| compound | symmetry | system | experiment | method | remark | result |
|---|---|---|---|---|---|---|
| copper vacancy on the (331) face of fcc copper | - | ideal cut | - | RPBE + transition-state theory with r2SCAN vibrations | the same calculation in r2SCAN missed its lab check on pure metals' adatoms | log₁₀(D∥ / cm² s⁻¹) of the defect at 300 °C, parallel to [-110] -7.0; log10 surface mass diffusivity δD [cm³/s], [-110] direction, 100 °C -20.8; log10 surface mass diffusivity δD [cm³/s], [-110] direction, 300 °C -17.1; log10 surface mass diffusivity δD [cm³/s], [-110] direction, 400 °C -16.1 |
| bare Mo(110) | - | reaction Mo(PhEt)2 → C16H19Mo* + H* (by C-H scission; Mo(PhEt)2 = bis(ethylbenzene)molybdenum) at a full inhibitor layer of acetic acid (bound by AcOH → C2H3O* + O* + ½ H2; 3.9 per nm²), less one molecule per cell,, 1.54 nm² cell, gas at 10 Pa | - | transition-state theory on r2SCAN+rVV10 | not checked against measurements; an unconfirmed saddle; assumes that the H is carried off; the adsorbed precursor is ionized, so this holds only at about one per cell; the inhibitors move aside, over an unknown barrier; with estimated vibrations | log10 of the net rate per site in s⁻¹ at 150 °C, for this reaction in the absence of competing ones 4.2; log10 of the net rate per site in s⁻¹ at 250 °C, for this reaction in the absence of competing ones 4.1; log10 of the net rate per site in s⁻¹ at 350 °C, for this reaction in the absence of competing ones 4.1 |
| gaseous C2H5Cl | - | name: chloroethane | - | ωB97M-V//ωB97X-D3(BJ) | - | Cl 3p contribution to the orbital from which the electron is removed in vertical ionisation 83 %; H 1s contribution to the orbital from which the electron is removed in vertical ionisation 11 %; C 2p contribution to the orbital from which the electron is removed in vertical ionisation 6 %; RMS radius of the vertically ionized orbital 1.4 angstrom |
| vanadium boride (V3B4) | Immm | r2SCAN structure, axes a < b < c | - | LAK + Boltzmann transport with a constant mean free path | the same calculation in r2SCAN missed its lab check | 295 K ordinary Hall coeff. (low field, B along a, − for electrons, + for holes) -2.22 ×10⁻¹⁰ m³/C; normal Hall coefficient at 295 K (low field along b, negative for n-type conduction) -0.595 ×10⁻¹⁰ m³/C; weak-field ordinary Hall constant at 295 K for a c-axis field (positive if hole-like) -1.44 ×10⁻¹⁰ m³/C; orientation-averaged normal Hall coefficient at 295 K (low field, negative for n-type conduction) -1.42 ×10⁻¹⁰ m³/C |
| gaseous AlCl2(OiPr) | - | name: dichloro(isopropoxo)aluminium | - | ωB97M-V//ωB97X-D3(BJ) | - | cation energy change on optimisation from the neutral molecule's geometry -0.79 eV |
| OH-terminated amorphous SiO2 (4.1 OH nm⁻²) | - | reaction OH* + Hhfac → hfac* + H2O (Hhfac = hexafluoroacetylacetone (enol)), 1.45 nm² cell, gas at 10 Pa | - | transition-state theory on optB88-vdW//r2SCAN+rVV10 | r2SCAN+rVV10 missed its lab check on sticking probabilities; one patch of a glass that a learned potential made; the slab has a lower form | log10 of the net rate per site in s⁻¹ at 150 °C, for this reaction in the absence of competing ones -5.1; log10 of the net rate per site in s⁻¹ at 250 °C, for this reaction in the absence of competing ones -4.8; log10 of the net rate per site in s⁻¹ at 350 °C, for this reaction in the absence of competing ones -4.6; log10 of the net rate per site in s⁻¹ at 450 °C, for this reaction in the absence of competing ones -4.5 |
| 2H-MoS2 | P63/mmc | B on Mo's site | - | r2SCAN+rVV10 with HSE06 band edges | such peaks were too low in GaN; this method missed its lab check on levels | luminescence band maximum for radiative capture of an electron by the defect with charge 0 1.01 eV |
| O_i in a-Ga-Zn-O (Ga:Zn = 5:1) | - | at a site where it rests at charge 0 as a peroxide ion, with O bonded to Ga at 1.87 Å, and O bonded to Ga at 1.87 Å, Ga at 2.11 Å, Fermi level at the conduction band minimum, against ½O2 | - | r2SCAN meta-GGA | a learned potential made the glass; not checked against measurements, and a related check on crystals missed; a single hole may be bound too weakly; one site in one model; includes a lasting rearrangement of the glass | energy of formation for charge state -1 -0.37 eV |
| conversion of Ta(NH2)F3* to Ta(HF)(NH)F2* on N-terminated ε-TaN(10-11) | - | - | - | harmonic transition-state theory on rev-vdW-DF2 | this method missed its lab check on barriers | log₁₀ of the forward rate constant kf (s⁻¹) at 200 °C -6.5; log₁₀ of the forward rate constant kf (s⁻¹) at 300 °C -2.8; log₁₀ of the forward rate constant kf (s⁻¹) at 400 °C -0.2; log10 of the reverse rate constant in s⁻¹ at 300 °C 7.6 |
| Ti2InN MAX phase | - | - | a = 3.07, c = 13.97 Å (hexagonal) | r2SCAN meta-GGA | - | unit-cell parameter a 3.071 angstrom; cell parameter along the c axis 14.016 angstrom |
| bixbyite Y2O3 | - | migration of the F interstitial, path: the lowest for long-range travel, charge -1 | - | r2SCAN meta-GGA | not checked against measurements | barrier height for migration 1.89 eV |
| bare NiSi (010) substrate (Pnma axes, b < a, c) | - | surface Ni atom (bonded to 4 Si, and to I of the adsorbate; level with the adsorbate-free surface's top heavy atom; one of 4 alike) beside reacted SiI4 (split into I2Si (on Ni and Si) and 2 × I (on Ni and Si)), coverage 0.89 per nm² | - | PBEsol ΔSCF on r2SCAN+rVV10 geometries | its lab check passed, but had no case like this; the thin slab distorts; the surface is metastable, as it has a lower form; other products may be lower | Ni 2p3/2 BE shift from the substrate signal -0.84 eV |
| wurtzite AlN | - | interstitial H atom neighboring a native N interstitial (H_i–N_i), in its lowest form at each charge | - | HSE06 hybrid DFT | not checked against measurements | lowest principal value of the force dipole tensor at defect charge q = +1, Fermi level at the top of the valence band (positive when it dilates the crystal) 9.9 eV; elastic dipole tensor, middle principal component, q = +1, EF at VBM, positive if the defect expands the lattice 15.6 eV; P1 in the +1 charge state for EF = Ev (elastic dipole principal values ordered P1 ≥ P2 ≥ P3, positive for dilatation of the crystal) 24.8 eV |
| one Rh atom on a free-standing pristine NbS2 monolayer with the trigonal prismatic 1H structure | - | where it lands, in a periodic sheet of 48 atoms | - | rev-vdW-DF2 | - | work function on the side with the atom 5.91 eV |
| Al-doped tetragonal (P42/nmc) Hf0.5Zr0.5O2 with Al on 6.25% of cation sites and compensating vacancies on 1.56% of O sites | - | clamped to the polar phase's (001) plane at -1% biaxial strain, in its own lowest orientation, one quasi-random Hf15Zr15Al2O63 cell | - | r2SCAN+rVV10 | - | mean atomic charge of Al from Bader analysis 2.59 e; mean atomic charge of Hf from Bader analysis 2.72 e; mean atomic charge of Zr from Bader analysis 2.69 e; mean atomic charge of O from Bader analysis -1.37 e |
| m-ZrO2 | - | Cd substituting for Zr (Cd_Zr), in its lowest form at each charge | - | HSE06 hybrid DFT | not checked against measurements | lowest principal value of the force dipole tensor at defect charge q = -2, Fermi level at the top of the valence band (positive when it dilates the crystal) 3.9 eV; elastic dipole tensor, middle principal component, q = -2, EF at VBM, positive if the defect expands the lattice 9.3 eV; P1 in the -2 charge state for EF = Ev (elastic dipole principal values ordered P1 ≥ P2 ≥ P3, positive for dilatation of the crystal) 15.4 eV |
| the gas-phase dissociation ZnCl2(C2H4) → ZnCl2 + C2H4 | - | - | - | B2GP-PLYP-D3(BJ)//ωB97X-D3(BJ) | not checked against measurements | energy required to break the bond at T = 0 K 0.34 eV |
| non-crystalline In–Ga–Zn oxide with [In]:[Ga]:[Zn] = 4:1:1 | - | O atom (bonded to 3 In; to 3 In and 1 Zn without the defect; 1.48 Å from the defect) at interstitial H (charge +1; as a hydroxyl; nearest metals Zn at 2.3 Å, In at 2.6 Å, Ga at 2.7 Å, In at 2.7 Å and In at 2.9 Å) | - | r2SCAN meta-GGA | not checked against measurements; a learned potential made the glass; includes a lasting rearrangement of the glass; without the cell's charged background, about 0.2 eV higher per unit of positive charge; with the core hole its sign may differ | initial-state O 1s core-level binding energy shift relative to the O average in the defect-free film 0.14 eV; change in the atom's initial-state O 1s binding energy on introducing the defect 0.21 eV |
| gaseous ZnI | - | name: zinc monoiodide | - | binary-encounter-Bethe (BEB) theory on Hartree-Fock orbitals with an ωB97M-V threshold | not checked against measurements | electron-impact TICS at 10 eV 0.313 Å²; electron-impact TICS at 12 eV 1.50 Å²; electron-impact TICS at 15 eV 3.31 Å²; electron-impact TICS at 20 eV 5.41 Å²; electron-impact TICS at 30 eV 7.54 Å²; electron-impact TICS at 50 eV 8.63 Å² |
| (0001) surface of cobalt carrying 1.2 Cl per nm² on the terrace | - | etch step *CoCl2 + *Cl → CoCl3(g) (the Co is an adatom, and takes Cl from the terrace), 0.84 nm² cell | - | r2SCAN+rVV10 | not checked against measurements | ΔE_rxn (to adsorbed products) 0.06 eV |
| the reaction IrO(chd)* → IrO* + chd* on Ir(211) | - | chd: 1,3-cyclohexadiene | - | RPBE//rev-vdW-DF2 | DFT didn't follow the whole path | activation energy (Ea) relative to the adsorbed reactant state 0.09 eV |
| beta-Ga2O3 | C2/m | H migration by the interstitial mechanism, path: the lowest for long-range travel along one line, charge +1 | - | HSE06 hybrid DFT | not checked against measurements | barrier height for migration 0.38 eV; ΔVm (> 0 if the migration barrier rises under compression) -2.8 Å^3; slope of migration energy vs. tensile biaxial strain in the (001) plane 28 meV/%; change in migration barrier per unit tensile strain, uniaxial stress along [100] 17 meV/% |
| gas-phase reaction In(NMe2)3 + NH3 → In(NH2)(NMe2)2 + HNMe2 | - | - | - | transition-state theory on CCSD(T)//PBE0-D3(BJ) | not checked against measurements; the saddle lies below the separated products; the reactants first form a complex; the barrier from the reactants' complex may be much higher | log10 k_eff (s⁻¹) per molecule at 100 Pa co-reactant pressure and 200 °C 4.1; log10 k_eff (s⁻¹) per molecule at 100 Pa co-reactant pressure and 300 °C 3.9; log10 k_eff (s⁻¹) per molecule at 100 Pa co-reactant pressure and 400 °C 3.7 |
| InGaZnO4 (amorphous, low density, 5.53 g/cm³) | - | In atom (bonded to 4 O; 3.80 Å from the defect) at interstitial H (charge +1; as a hydroxyl; nearest metals Ga at 2.4 Å, Ga at 2.5 Å, In at 2.7 Å, Ga at 2.8 Å and In at 3.5 Å) | - | r2SCAN meta-GGA | not checked against measurements; a learned potential made the glass; without the cell's charged background, about 0.2 eV higher per unit of positive charge; with the core hole its sign may differ | initial-state In 1s core-level binding energy shift relative to the In average in the defect-free film 0.11 eV; change in the atom's initial-state In 1s binding energy on introducing the defect 0.13 eV |